First-principles data

Compound	Space group	Case	Functional	Remark	Work function [eV]	experimental value
(110)-oriented Sc3TiIr4 surface	P4/mmm, tetragonal	slab thickness = 10.9 Å	r2SCAN	-	4.2	-
(110)-oriented BeSiSb2 surface	I-42d, tetragonal	slab thickness = 12.3 Å	PBEsol	doubtful	4.7	-
(100)-oriented Sc2ZnAl2 surface	P4/mbm, tetragonal	slab thickness = 13.1 Å	SG4	-	3.5	-
(10-10)-oriented Hf5MoN6 surface	P-62m, hexagonal	slab thickness = 4.6 Å	r²SCAN+SOC	-	3.9	-
TiAsS4	P2/m	sheet, 2 layers	r²SCAN+D3(BJ)	-	6.2	-
Cr2PdTe6	P-31m	sheet, 2 layers	MS-B86bl	-	5.0	-
hcp Sn	P63/mmc	(0001) surface, 5.3 Å film	r2SCAN	-	4.2	Sn (hexagonal): work function 4.38 eV (photoelectric effect)
(10-10)-oriented MgCu5 surface	R32, rhombohedral	slab thickness = 7.8 Å	HSE06	-	3.9	-
(010)-oriented Hf4RhPd surface	Cmmm, orthorhombic	slab thickness = 10.5 Å	r²SCAN+SOC	-	4.2	-
TiTaW2	F-43m	(110) surface, 4.5 Å film	HSE12s+SOC	-	4.6	-
(11-20)-oriented CoAu2CuSn4 surface	P3m1, trigonal	slab thickness = 10.3 Å	r2SCAN	-	4.5	-
(001)-oriented WCr surface	Imma, orthorhombic	slab thickness = 8.5 Å	LDA	-	5.1	-
(001)-oriented MgPd2As surface	Pnma, orthorhombic	slab thickness = 11.2 Å	HSE06	-	4.5	-
(10-10)-oriented NiAs-type NiPo surface	-	slab thickness = 3.6 Å	v2-sregTM	-	4.1	-
TaSn2S4Se2	-	freestanding sheet	WC	-	5.5	-
(11-20)-oriented Mg4Ir2GeSi surface	P-6m2, hexagonal	slab thickness = 10.5 Å	PBEsol	-	4.3	-
(010)-oriented LaCrS3 surface	Pnma, orthorhombic	slab thickness = 3.8 Å	PBEsol	doubtful	4.8	-
(11-20)-oriented NbPtGe surface	P-6m2, hexagonal	slab thickness = 6.5 Å	HSE06	-	4.6	-
(10-11)-oriented YbHg2 surface	P6/mmm, hexagonal	slab thickness = 10.6 Å	r2SCAN	-	3.5	-
MgY2Sc	P4/mmm	(110) surface, 12.4 Å film	r²SCAN+rVV10	-	3.1	-
Hf2Ni2Zn3	C2/m	(100) surface, 8.2 Å film	r2SCAN	-	3.8	-
BaPt2Ga2	-	(100) film, about 9 Å thick, with Sn for the outermost Ga	PBEsol	-	3.5	-
(11-20)-oriented NiPtBi2 surface	P-3m1, trigonal	slab thickness = 10.7 Å	PBEsol	-	4.3	-
(001)-oriented HfTi2Sb surface	Cmcm, orthorhombic	slab thickness = 5.9 Å	HSE06	-	3.9	-
(100)-oriented In4AlP3Sb2 surface	I-4m2, tetragonal	slab thickness = 6.4 Å	PBEsol	doubtful	4.7	-
(100)-oriented MoP2 surface	Cmc21, orthorhombic	slab thickness = 4.7 Å	MS-PBEl	-	4.2	-
(110)-oriented Pt3Au surface	Pmmm, orthorhombic	slab thickness = 11.4 Å	HSE06	-	5.7	-
(001)-oriented Mg8PdAu2 surface	Immm, orthorhombic	slab thickness = 12.5 Å	r2SCAN	-	3.9	-
(001)-oriented LaIrIn2 surface	Cmcm, orthorhombic	slab thickness = 16.3 Å	HSE06	-	3.8	-
(11-20)-oriented Ge3Si6C surface	R3m, rhombohedral	slab thickness = 7.5 Å	optPBE-vdW	doubtful: the cells may differ in a second way, such as a distortion that only some of them made, so their differences needn't come from the stated change	5.0	-
La5Ir2Zn5	-	slab cut parallel to the (100) plane, around 12 Å in thickness, indices relative to the ordered structure's axes	PBEsol	-	2.7	-
(11-20)-oriented ordered HfAs0.5P0.5 surface	R3m, rhombohedral	slab thickness = 5.5 Å	PBEsol	-	4.2	-